Calculated properties

Na₂S₂O₇ (space group P1̄), hole-type charge carriers by HSE06 + SOC (remark: The holes are so heavy that they may hop rather than move in bands, which the calculation assumes) => peak thermoelectric power factor per relaxation time at 300 K 4.9 ×10¹⁰ W/(m K² s), peak thermoelectric power factor per relaxation time at 600 K 4.7 ×10¹⁰ W/(m K² s), peak thermoelectric power factor per relaxation time at 900 K 4.2 ×10¹⁰ W/(m K² s)
MgSn(PO₄)₂ (space group C2/m) by HSE06 hybrid DFT => ε∞ 2.82, refractive index (RI) 1.68, optical birefringence 0.031, below-gap reflectance 0.064, electronic polarizability αe 12.3 Å³ per formula unit
Ag₃AsO₄ (space group C2/c), hole-type charge carriers by HSE06 + SOC => thermoelectric power (TEP) at 900 K with doping of 1e+18 per cubic centimetre 725 μV K⁻¹, thermoelectric power (TEP) at 900 K with doping of 1e+19 per cubic centimetre 553 μV K⁻¹, thermoelectric power (TEP) at 900 K with doping of 1e+20 per cubic centimetre 355 μV K⁻¹, thermoelectric power (TEP) at 900 K with doping of 1e+21 per cubic centimetre 162 μV K⁻¹
gamma-CuTi-type TiAg, calculated at 600 K by r2SCAN meta-GGA => median vg of heat-carrying phonons along the κ_max direction 1.9 km s⁻¹, median relaxation time τ of the heat carriers in the direction of maximum thermal conductivity 1.6 ps
BaLa₂ZnS₅ (space group I4/mcm), hole-type charge carriers by r2SCAN + SOC => thermoelectric power (TEP) at 900 K with doping of 1e+18 per cubic centimetre 703 μV K⁻¹, thermoelectric power (TEP) at 900 K with doping of 1e+19 per cubic centimetre 505 μV K⁻¹, thermoelectric power (TEP) at 900 K with doping of 1e+20 per cubic centimetre 310 μV K⁻¹, thermoelectric power (TEP) at 900 K with doping of 1e+21 per cubic centimetre 134 μV K⁻¹
LaFe₄Al₈ (space group I4/mmm) by r2SCAN meta-GGA => pressure dependence ∂νi/∂P of the highest-frequency vibration 5.4 cm-1/GPa, mode Grüneisen parameter γ of the highest optical phonon 1.65, lowest mode Grüneisen parameter γi, excluding modes below 50 cm-1 0.91, bulk modulus 106 GPa
Sr₄PtO₆ (space group R3̄c) by r2SCAN meta-GGA => rms atomic displacement of strontium per Cartesian direction at 298 K 0.080 Å, rms atomic displacement of platinum per Cartesian direction at 298 K 0.057 Å, rms atomic displacement of oxygen per Cartesian direction at 298 K 0.085 Å
Zr₂TiPd₄Sb₄ (space group I4̄2m) by r2SCAN meta-GGA => band center of the strongest IR absorption 212 1/cm, infrared intensity IIR of the strongest IR-active phonon 724 km/mol, sum of IR intensities 1937 km/mol, frequency of the highest polar LO mode 238 1/cm
MgMn₂O₄ (space group I4₁/amd) by r2SCAN+U => vibrational Helmholtz energy A_vib at 50 K 71 meV/atom, vibrational Helmholtz energy A_vib at 100 K 71 meV/atom, vibrational Helmholtz energy A_vib at 200 K 64 meV/atom, vibrational Helmholtz energy A_vib at 298 K 51 meV/atom, vibrational Helmholtz energy A_vib at 600 K -25 meV/atom, vibrational Helmholtz energy A_vib at 1000 K -180 meV/atom
Ti₃O₃N₂ (space group Cm), hole-type charge carriers by HSE06 + SOC => thermoelectric power (TEP) at 900 K with doping of 1e+18 per cubic centimetre 817 μV K⁻¹, thermoelectric power (TEP) at 900 K with doping of 1e+19 per cubic centimetre 619 μV K⁻¹, thermoelectric power (TEP) at 900 K with doping of 1e+20 per cubic centimetre 422 μV K⁻¹, thermoelectric power (TEP) at 900 K with doping of 1e+21 per cubic centimetre 235 μV K⁻¹
KAuO₂ (space group Pmmm), hole-type charge carriers by HSE06 + SOC => thermoelectric power (TEP) at 300 K with doping of 1e+18 per cubic centimetre 586 μV K⁻¹, thermoelectric power (TEP) at 300 K with doping of 1e+19 per cubic centimetre 389 μV K⁻¹, thermoelectric power (TEP) at 300 K with doping of 1e+20 per cubic centimetre 205 μV K⁻¹, thermoelectric power (TEP) at 300 K with doping of 1e+21 per cubic centimetre 102 μV K⁻¹
ZnAl₄As₄Se (space group R3m) by r2SCAN + SOC => intrinsic σ/τ at 900 K 0.00014 ×10¹⁸ per Ω m s
Zr₂SbP (space group P6₃/mmc) by PBEsol + SOC => highest phonon energy ħω_max 48 meV
La₆CrGe₂S₁₄ (space group P1), calculated at 300 K by r2SCAN meta-GGA => size of cubic forces relative to harmonic forces in per cent for classical thermal motion 18, percent of heat-carrying phonon scattering due to four-phonon processes 11, coherence contribution to lattice thermal conductivity in percent 15
CdIn2Se4 (space group I-42m) by HSE06 hybrid DFT => ε∞ 6.49, refractive index (RI) 2.55, optical birefringence 0.042, below-gap reflectance 0.190, electronic polarizability αe 30.7 Å³ per formula unit
Ba7Sn(BO3)6 (space group R-3) by r2SCAN meta-GGA => vibrational Helmholtz energy A_vib at 50 K 82 meV/atom, vibrational Helmholtz energy A_vib at 100 K 80 meV/atom, vibrational Helmholtz energy A_vib at 200 K 68 meV/atom, vibrational Helmholtz energy A_vib at 298 K 49 meV/atom, vibrational Helmholtz energy A_vib at 600 K -43 meV/atom, vibrational Helmholtz energy A_vib at 1000 K -216 meV/atom